According to HISS, Nb2Ti3C4 (C2/m) has an electronic DOS in a window of about ±0.4 eV centered on the Fermi energy of 0.266 states/eV per atom.

According to PBEsol, a tin substitutional on aluminum in AlPt2TiSr (I-4m2) (substitution level 1/5) has an electronic DOS in a window of about ±0.4 eV centered on the Fermi energy of 0.865 states/eV per atom.

According to HSE06, HfCa2O4 (Pbam) has a calculated VBM–CBM gap of 5.48 eV.

According to PBEsol+DMFT, a neutral vacancy on the selenium sublattice (next to 3 Co and 1 Fe) in Co4FeCuSe8 (I-4m2) (calculated in a cell of 28 atoms) (remark: not the ground state) has a largest local d moment surviving at long times in the paramagnet of 2.969 μB and a maximum instantaneous local moment of a d shell of 3.059 μB.

According to PBEsol, a (001)-oriented Mo13V2 surface (P-1) (d_slab = 12.7 Å) has an E_surf of 3.56 J/m².

At the PBEsol level, an antimony substitutional on nitrogen in Ga4NPAs2 (Pmm2) (substitution level 1/4) shows a substitution energy of -0.08 eV.

According to PBEsol, an antimony substitutional on silicon in Ti2WC2Si (P6_3/mmc) (substitution level 1/8) has a substitution energy of 0.69 eV.

According to r²SCAN, a (11-20)-oriented Ag2PdBa surface (R-3m) (d_slab = 9.3 Å) has an E_surf of 0.80 J/m².

According to r²SCAN, Ru5Cr (Cm) has a wavenumber of the lowest-lying optical phonon at the Brillouin zone centre (negative if imaginary) of 128.0 cm⁻¹.

According to PBEsol, a neutral Au vacancy (site 1 of 4) in Pt2PdAu9 (P4/mmm) (24-atom cell, from the pure elements) has a formation energy of 1.11 eV.

At the r2SCAN+D3(BJ) level, an oxygen substitutional on nitrogen (next to 2 In, 2 Sc and 2 Y) in In3Sc4YN8 (C2/m) (substitution level 1/16) shows a substitution energy of -2.44 eV.

According to HSE06, a slab cut parallel to the (010) plane of WNb (~11 Å thick ({100} of the parent cubic lattice)) has an electronic DOS in a window of about ±0.2 eV centered on the Fermi energy of 0.751 states/eV per atom.